Simulation summary

* Gd3 N1 Se3 (space group Pnma): r2SCAN+rVV10 bulk modulus K 66 GPa
* hafnium nitride (Hf3N2) (space group R3m): r2SCAN bulk modulus K 212 GPa
* lithium nickel titanium oxide (Li3Ni2TiO6) (space group C2): r2SCAN+U bulk modulus K 129 GPa
* Cu3 I1 La4 Si3 (space group P-6m2): r2SCAN bulk modulus K 67 GPa
* indium tin sulfide (In4SnS8) (space group R3m): r2SCAN+rVV10 bulk modulus K 59 GPa
* manganese oxide (Mn11O12) (space group P4/nmm): r2SCAN+U bulk modulus K 150 GPa
* Ac2 O2 S1 (space group P-3m1): r2SCAN+rVV10 bulk modulus K 98 GPa
* NaZr3O2N2 (space group P63/mmc): r2SCAN bulk modulus K 162 GPa
* praseodymium erbium sulfide (PrErS3) (space group P21/m): r2SCAN bulk modulus K 82 GPa
* O3 Se1 Sr1 (space group P21/m): r2SCAN+rVV10 bulk modulus K 63 GPa
* Cu3 Sb1 Se3 W1 (space group R3m): r2SCAN bulk modulus K 41 GPa
* As2 Mo1 Nb1 S4 (space group P21/m): r2SCAN bulk modulus K 36 GPa
* InHf2N3 (space group P-3m1): r2SCAN bulk modulus K 135 GPa
* As1 C5 Nb2 Zr4 (space group P63/mmc): r2SCAN bulk modulus K 227 GPa
* Ba1 O4 (space group P63/mmc): r2SCAN+rVV10 bulk modulus K 62 GPa
* indium selenide (In2Se) (space group P-3m1): r2SCAN+rVV10 bulk modulus K 36 GPa
* Bi1 I1 Mg4 Se2 (space group I-4): r2SCAN bulk modulus K 36 GPa
* CaAl2O4 (space group R-3m): r2SCAN bulk modulus K 155 GPa
* barium bismuth telluride (Ba7Bi2Te4) (space group P1): r2SCAN+rVV10 bulk modulus K 29 GPa
* potassium lithium calcium chloride (K3LiCaCl6) (space group R-3c): r2SCAN+rVV10 bulk modulus K 22 GPa
* Ge1 S2 (space group P42/nmc): r2SCAN+rVV10 bulk modulus K 35 GPa [experiment: Ge1 S2 (amorphous): bulk modulus 13.5 GPa]
* As5 Ge7 (space group C2/m): r2SCAN bulk modulus K 19 GPa
* TiW3 (space group Cmcm): r2SCAN bulk modulus K 258 GPa
* Ga20 Nb4 O40 Si1 (space group C2/m): r2SCAN bulk modulus K 172 GPa